Simulation summary

With DD-RSH-CAM, we obtain for the point defect $\mathrm{Ru_{Ge}}$ in rutile GeO$_{2}$ in No. 136 a d$_{min}$(Ru–O), q = -1 of 1.99 Å and a displacement of Ru from the lattice site in charge state -1 of 0.00 Å.